Calculations on Sc5GaN6 [P-3m1] with r2SCAN yield an average electron effective mass of 0.33 mₑ. Calculations on Hf3Zr2S10 [C2/m] (+2% uniaxial strain along [010]) with PBE yield an average electron effective mass of 0.60 mₑ. Calculations on Sr₂ZrPbO₆ [P4mm] with PBE yield an average electron effective mass of 0.23 mₑ. Calculations on β-Sn3N4 [P63/m] with LDA (remark: doubtful: the gap is so narrow that the bands may be inverted) yield an average electron effective mass of 0.09 mₑ. With GLLB-SC, we obtain for GeF2 [P212121] (remark: doubtful) an average electron effective mass of 1.17 mₑ. Calculations on gamma-copper(I) iodide ((111) biaxial strain, ε = -0.75%) with PBEsol+D3 yield an average electron effective mass of 0.17 mₑ. Experimentally, unstrained CuI (γ, zincblende, F-43m) has an electron mass of 0.3 m_e. With optB88-vdW, we obtain for SnGe7SSe7 [Pm] (+1.5% uniaxial strain along [001]) (remark: doubtful) an average electron effective mass of 0.33 mₑ. With TPSS, we obtain for NaLiS₂ [P-6m2] an average electron effective mass of 0.58 mₑ. Calculations on InAlMgO₄ [R3m] (sheared by +1.5% between the [11-20] and [0001] axes) with LDA yield an average electron effective mass of 0.32 mₑ. Calculations on an isolated sheet of WMoS₄ (biaxially strained in plane by -0.5%) with GFN1-xTB (tight binding) yield an average electron effective mass of 0.52 mₑ. Calculations on Sc₂In₃GaN₆ [Cm] ((001) biaxial strain, ε = -1.2%) with PBEsol yield an average electron effective mass of 0.22 mₑ. Calculations on Ga4As3P [Cm] (-1% biaxial strain in the (001) plane) with PBEsol yield an average electron effective mass of 0.12 mₑ. In experiments on GaP0.25As0.75 (alloy, F-43m), the electron mass is 0.15 m_e (5.7e+18 carriers per cm³, 300 K, n-type, reflectivity and Faraday rotation).